Relaxed structures from a DFT study of Ru(CH3NC(CH3)NCH2) adsorbed on Al/Ru-terminated RuAl(110)

They can include metastable forms and reference structures, such as a clean host or a free molecule. Learned potentials proposed many of the starting structures, and made any amorphous part.

A slab (Al32C4H8N2Ru33), relaxed in rev-vdW-DF2 with the first 32 atoms held:
79
Lattice="10.3674 0 0 -3.4558 9.7744 0 0 0 25" pbc="T T F"
Ru 0.864 1.222 6
Al 3.456 1.222 6
Ru 6.048 1.222 6
Al 8.639 1.222 6
Al 0 3.665 6
Ru 2.592 3.665 6
Al 5.184 3.665 6
Ru 7.776 3.665 6
Ru -0.864 6.109 6
Al 1.728 6.109 6
Ru 4.32 6.109 6
Al 6.912 6.109 6
Al -1.728 8.553 6
Ru 0.864 8.553 6
Al 3.456 8.553 6
Ru 6.048 8.553 6
Al 0 0 8.116
Ru 2.592 0 8.116
Al 5.184 0 8.116
Ru 7.776 0 8.116
Ru -0.864 2.444 8.116
Al 1.728 2.444 8.116
Ru 4.32 2.444 8.116
Al 6.912 2.444 8.116
Al -1.728 4.887 8.116
Ru 0.864 4.887 8.116
Al 3.456 4.887 8.116
Ru 6.048 4.887 8.116
Ru -2.592 7.331 8.116
Al 0 7.331 8.116
Ru 2.592 7.331 8.116
Al 5.184 7.331 8.116
Al 3.515 1.281 10.123
Ru 6.072 1.216 10.202
Al 8.656 1.228 10.215
Ru 7.777 3.646 10.211
Ru 2.567 3.668 10.23
Al 5.181 3.665 10.222
Ru -0.855 6.122 10.228
Al 1.735 6.114 10.197
Ru 4.311 6.102 10.211
Al 6.89 6.066 10.159
Al -1.748 8.534 10.172
Al 3.448 8.542 10.222
Ru 6.052 8.53 10.238
Ru 0.912 1.22 10.303
Al -0.012 3.647 10.251
Ru 0.839 8.555 10.25
Ru 2.7 0.05 12.227
Ru 7.738 0.044 12.297
Al 10.226 0.061 12.321
Ru 4.326 2.404 12.298
Ru 6.026 4.912 12.312
Al 8.58 4.929 12.262
Ru 2.57 7.285 12.307
Ru 7.71 7.299 12.307
Al 5.117 7.354 12.349
Al 6.903 2.477 12.354
Al 3.45 4.839 12.358
Ru 0.839 4.9 12.374
Al -0.024 7.296 12.43
Al 1.778 9.739 12.352
Al 1.771 2.414 12.476
Ru -0.891 2.565 12.463
C 0.033 3.724 14.042
Ru -1.958 8.933 13.958
H 0.878 4.61 14.147
N 0.611 2.43 14.198
H -0.713 4.01 14.793
N 0.711 0.394 15.348
C 0.326 1.66 15.304
H 8.878 2.43 16.17
H -2.825 8.274 16.237
C -0.43 2.285 16.443
C -3.135 9.31 16.469
H 6.141 9.295 16.62
H -0.012 3.27 16.693
H -0.399 1.663 17.342
H -2.629 9.598 17.404

A slab (Al32C4H8N2Ru33), relaxed in rev-vdW-DF2 with the first 32 atoms held:
79
Lattice="10.3674 0 0 -3.4558 9.7744 0 0 0 25" pbc="T T F"
Ru 0.864 1.222 6
Al 3.456 1.222 6
Ru 6.048 1.222 6
Al 8.639 1.222 6
Al 0 3.665 6
Ru 2.592 3.665 6
Al 5.184 3.665 6
Ru 7.776 3.665 6
Ru -0.864 6.109 6
Al 1.728 6.109 6
Ru 4.32 6.109 6
Al 6.912 6.109 6
Al -1.728 8.553 6
Ru 0.864 8.553 6
Al 3.456 8.553 6
Ru 6.048 8.553 6
Al 0 0 8.116
Ru 2.592 0 8.116
Al 5.184 0 8.116
Ru 7.776 0 8.116
Ru -0.864 2.444 8.116
Al 1.728 2.444 8.116
Ru 4.32 2.444 8.116
Al 6.912 2.444 8.116
Al -1.728 4.887 8.116
Ru 0.864 4.887 8.116
Al 3.456 4.887 8.116
Ru 6.048 4.887 8.116
Ru -2.592 7.331 8.116
Al 0 7.331 8.116
Ru 2.592 7.331 8.116
Al 5.184 7.331 8.116
Al 8.589 1.152 10.119
Al 1.756 6.149 10.141
Al 3.444 1.225 10.215
Ru 6.021 1.219 10.189
Al 0.021 3.691 10.172
Al 5.195 3.679 10.224
Ru 4.331 6.098 10.218
Al 3.452 8.55 10.223
Ru 6.065 8.534 10.196
Al -1.721 8.574 10.206
Ru 0.861 8.559 10.206
Ru 0.837 1.256 10.26
Ru 2.585 3.674 10.261
Ru 7.816 3.654 10.292
Ru -0.862 6.103 10.277
Al 6.908 6.085 10.254
Ru 9.468 2.329 12.223
Ru 2.634 0 12.304
Ru 7.794 0.043 12.3
Ru 4.374 2.408 12.306
Al 6.869 2.434 12.292
Ru 0.969 4.965 12.312
Ru 2.543 7.274 12.311
Al 5.079 7.394 12.289
Al -3.426 9.748 12.339
Al 1.834 2.409 12.434
Al -1.657 4.919 12.445
Al 3.549 4.852 12.358
Al -0.065 7.367 12.354
Ru 7.69 7.386 12.369
Al 1.77 9.729 12.358
Ru 6.071 4.995 12.475
Ru 0.013 3.534 13.973
C 6.897 6.197 14.048
N 7.656 5.001 14.126
H 7.642 7.17 14.147
H 6.186 6.38 14.867
C 7.725 4.177 15.222
N 8.848 3.498 15.364
H 5.706 4.61 15.829
H 6.278 2.988 16.249
C 6.578 4.045 16.177
H 8.216 1.677 16.256
H -0.416 2.045 16.387
C 8.947 2.488 16.417
H 6.855 4.38 17.189
H 8.791 2.924 17.417

A slab (Al32C4H8N2Ru33), relaxed in rev-vdW-DF2 with the first 32 atoms held:
79
Lattice="10.3674 0 0 -3.4558 9.7744 0 0 0 25" pbc="T T F"
Ru 0.864 1.222 6
Al 3.456 1.222 6
Ru 6.048 1.222 6
Al 8.639 1.222 6
Al 0 3.665 6
Ru 2.592 3.665 6
Al 5.184 3.665 6
Ru 7.776 3.665 6
Ru -0.864 6.109 6
Al 1.728 6.109 6
Ru 4.32 6.109 6
Al 6.912 6.109 6
Al -1.728 8.553 6
Ru 0.864 8.553 6
Al 3.456 8.553 6
Ru 6.048 8.553 6
Al 0 0 8.116
Ru 2.592 0 8.116
Al 5.184 0 8.116
Ru 7.776 0 8.116
Ru -0.864 2.444 8.116
Al 1.728 2.444 8.116
Ru 4.32 2.444 8.116
Al 6.912 2.444 8.116
Al -1.728 4.887 8.116
Ru 0.864 4.887 8.116
Al 3.456 4.887 8.116
Ru 6.048 4.887 8.116
Ru -2.592 7.331 8.116
Al 0 7.331 8.116
Ru 2.592 7.331 8.116
Al 5.184 7.331 8.116
Al 0.032 3.73 10.118
Al 5.185 3.676 10.149
Ru 6.058 1.23 10.247
Al 8.633 1.195 10.181
Ru 2.605 3.648 10.244
Ru 7.785 3.64 10.247
Ru -0.885 6.12 10.204
Al 1.721 6.113 10.229
Ru 4.313 6.101 10.211
Al 6.899 6.092 10.214
Al 3.432 8.527 10.168
Ru 6.027 8.542 10.229
Al -1.723 8.565 10.209
Ru 0.856 8.561 10.214
Al 3.46 1.22 10.27
Ru 0.854 1.267 10.293
Ru -0.824 2.556 12.247
Al 5.201 0.007 12.31
Ru 0.791 4.844 12.294
Ru 5.958 4.786 12.289
Al 3.355 4.934 12.349
Ru -2.542 7.271 12.293
Al 5.237 7.252 12.34
Ru 2.623 7.376 12.314
Al -3.361 9.639 12.279
Ru 4.321 9.706 12.341
Al 6.943 2.394 12.43
Ru 4.377 2.488 12.407
Al 8.548 4.894 12.363
Al 0.053 7.306 12.354
Ru -0.813 9.728 12.383
Al 1.732 2.432 12.465
Ru 9.176 1.092 13.979
N 2.24 1.374 14.081
C 3.564 1.975 14.307
H 4.253 1.316 14.855
H 3.454 2.924 14.863
C 1.665 0.535 15.009
N 0.334 0.453 15.131
H 0.107 9.474 15.613
H 6.932 8.182 15.651
C 6.673 9.198 16.002
H 5.571 9.281 15.971
C -0.919 9.559 15.983
H -1.298 8.542 16.141
H 2.557 0.296 16.96
H 6.985 9.324 17.05

A slab (Al32C4H8N2Ru33), relaxed in rev-vdW-DF2 with the first 32 atoms held:
79
Lattice="10.3674 0 0 -3.4558 9.7744 0 0 0 25" pbc="T T F"
Ru 0.864 1.222 6
Al 3.456 1.222 6
Ru 6.048 1.222 6
Al 8.639 1.222 6
Al 0 3.665 6
Ru 2.592 3.665 6
Al 5.184 3.665 6
Ru 7.776 3.665 6
Ru -0.864 6.109 6
Al 1.728 6.109 6
Ru 4.32 6.109 6
Al 6.912 6.109 6
Al -1.728 8.553 6
Ru 0.864 8.553 6
Al 3.456 8.553 6
Ru 6.048 8.553 6
Al 0 0 8.116
Ru 2.592 0 8.116
Al 5.184 0 8.116
Ru 7.776 0 8.116
Ru -0.864 2.444 8.116
Al 1.728 2.444 8.116
Ru 4.32 2.444 8.116
Al 6.912 2.444 8.116
Al -1.728 4.887 8.116
Ru 0.864 4.887 8.116
Al 3.456 4.887 8.116
Ru 6.048 4.887 8.116
Ru -2.592 7.331 8.116
Al 0 7.331 8.116
Ru 2.592 7.331 8.116
Al 5.184 7.331 8.116
Al 0.051 3.739 10.118
Al 3.433 8.51 10.149
Al 3.425 1.196 10.158
Al 8.614 1.199 10.17
Ru 2.622 3.662 10.21
Ru -0.871 6.136 10.195
Al 1.732 6.116 10.224
Ru 4.334 6.09 10.22
Al 6.909 6.103 10.221
Ru 0.858 8.549 10.204
Al -1.733 8.566 10.204
Ru 0.819 1.238 10.262
Ru 6.043 1.223 10.296
Ru 7.8 3.639 10.288
Al 5.199 3.673 10.265
Ru 6.042 8.569 10.261
Ru -0.792 2.53 12.217
Ru 2.62 0.01 12.288
Al 1.73 2.442 12.349
Al -1.72 4.949 12.315
Ru 0.848 4.867 12.296
Al 3.416 4.924 12.325
Ru -2.53 7.341 12.306
Ru 2.645 7.355 12.314
Ru 4.286 9.678 12.315
Al 1.695 9.756 12.343
Ru 4.209 2.455 12.374
Ru 6.049 4.877 12.402
Al 0.057 7.324 12.352
Al 5.241 7.272 12.355
Al 6.858 2.411 12.451
Al -3.403 9.723 12.45
Ru 8.687 1.349 13.984
N 6.263 3.42 14.038
C 4.874 3.016 14.306
H 4.3 3.794 14.837
H 4.845 2.074 14.889
C 7.078 3.628 15.142
N 8.128 2.848 15.292
H 5.804 5.206 15.826
C 6.725 4.696 16.133
H -0.825 4.127 16.226
H 7.53 5.448 16.175
H -0.469 2.387 16.314
C 9.09 3.13 16.359
H 6.602 4.288 17.148
H 8.621 3.074 17.355
